Simulation summary

When Np2AsP [P4/mmm] is calculated with LDA (VWN), the density of states within about 0.4 eV of the Fermi energy is 2.531 states/eV per atom, the spin polarization around the Fermi energy is 85.81 % and the maximum local spin moment is 3.465 μB.

We ran GGA-PBEsol on the (001) surface of MgCo4Sn6 [I-42m] (14.0 Å film) and found that its work function Φ is 4.63 eV.

When Fe4CoPt2Ni [No. 99] is calculated with HSE06 hybrid DFT (remark: doubtful: it includes the strain energy of another functional's geometry), the formation energy is -0.39 eV atom⁻¹.

When the (110) facet of V2Au3 [No. 129] (slab thickness = 7.0 Å) is calculated with r2SCAN meta-GGA (remark: not the ground state; doubtful), the maximum local spin moment is 2.478 μB.

We ran r2SCAN0 on Si6CGe5 [C2] and found that its calculated maximum gap around the Fermi energy is 1.433 eV and its calculated E_gap (HOMO-LUMO) is 1.433 eV.

We ran MS1 on Pd3Se2 [R32] (remark: doubtful: it includes the strain energy of another functional's geometry) and found that its formation energy is -0.30 eV atom⁻¹.

When Ga4Al2N3P3 [No. 146] is calculated with r2SCAN meta-GGA, the formation energy is -0.53 eV atom⁻¹.

We ran r2SCAN meta-GGA on the (100) facet of Ru5Rh [No. 12] (slab thickness = 4.7 Å) and found that its average nearest-neighbour interatomic distance is 2.508 Å, its slab thickness between the outermost nuclei is 3.982 Å and its minimum distance between any two atoms is 2.460 Å.

We ran r2SCAN meta-GGA on Li3CoO [No. 166] and found that its lattice parameter along the a axis is 5.602 Å, its length of lattice vector c is 6.508 Å, its volumetric mass density is 2.697 g/cm3, its average nearest-neighbour interatomic distance is 2.099 Å and its Co–neighbour distance averaged over the 12 closest atoms is 2.753 Å.

We ran r2SCAN meta-GGA on the (010) surface of K2CuNbSe4 [Fddd] (10.0 Å film) and found that its conduction band minimum below the vacuum level is 3.66 eV.

We ran r2SCAN-L on MgAg3ZnGa [P21/m] (remark: doubtful: it includes the strain energy of another functional's geometry) and found that its formation energy is -0.03 eV atom⁻¹.

We ran r2SCAN meta-GGA on La5NiTe2 [Pbam] and found that its formation energy is -0.98 eV atom⁻¹.

When the (010) facet of Rh3Zn2Al [No. 65] (slab thickness = 6.3 Å) is calculated with EV93, the work function Φ is 4.27 eV.

When the (110) surface of TaSe4 [P4/mcc] (12.5 Å film) is calculated with HSE06 hybrid DFT (remark: doubtful: it includes the strain energy of another functional's geometry), the E_surf is -0.03 J/m².

We ran GGA-PBEsol on LiScPb2O6 [No. 146] and found that its G_H is 51.98 GPa, its aggregate Young's modulus Y (VRH) is 133.6 GPa, its elastic constant C11 is 186.9 GPa and its elastic constant C12 is 83.36 GPa.

When V9Te2Se6 [P1] is calculated with MACE-MPA-0 (machine-learned potential), the formation energy is -0.54 eV atom⁻¹.

When a neutral Ru-on-Sr antisite in SrRu2IrGa4 [R-3m] (32-atom cell, from the pure elements) is calculated with optB88-vdW (remark: doubtful: it includes the strain energy of another functional's geometry), the defect formation enthalpy ΔH_f is 3.85 eV.

Experiment gives ZnTa2O6 (Pbcn) a band gap of 4.36 eV. When trirutile ZnTa2O6 is calculated with GAM, the calculated maximum gap around the Fermi energy is 2.969 eV and the calculated E_gap (HOMO-LUMO) is 2.969 eV.

We ran GFN1-xTB (tight binding) on gallium substituting for silicon (next to 3 C) in Ge2SiC [No. 6] (1 in every 6 substituted) and found that its density of states within about 0.4 eV of the Fermi energy is 0.164 states/eV per atom.

When double perovskite Sr2GdRuO6 is calculated with r2SCAN meta-GGA (remark: not the ground state), the maximum local spin moment is 6.904 μB.

When Sc3Au2Cu [P4/mmm] is calculated with SevenNet-0 (machine-learned potential), the formation energy is -0.65 eV atom⁻¹.

We ran GGA-PBEsol on zinc substituting for tin in Sr2SnO4 [No. 138] (1 in every 4 substituted) (remark: doubtful: the moment doesn't fit the electron count, so bands are partly filled on this k-mesh) and found that its total magnetization of the cell is 1.778 μB and its maximum local spin moment is 0.336 μB.

We ran HSE12s on Sc4Ru2GaSn [No. 166] and found that its density of states within about 0.4 eV of the Fermi energy is 0.401 states/eV per atom.

We ran HSE06 hybrid DFT on the (010) facet of Y6PdCu5 [No. 65] (slab thickness = 14.6 Å) and found that its work function Φ is 3.18 eV.